r²SCAN predicts that KPS (space group P2₁/m) has an average distance from the K site to its 4 nearest neighbors of 3.145 angstrom.
r²SCAN gives CdKCsO₂ (space group C2/m) an average distance from the K site to its 4 nearest neighbors of 2.659 angstrom.
r²SCAN predicts that GaCuK₂F₆ (space group C2/m) has an average distance from the K site to its 4 nearest neighbors of 2.553 angstrom.
r²SCAN gives KSbS (space group P2₁/m) an average distance from the K site to its 4 nearest neighbors of 3.152 angstrom.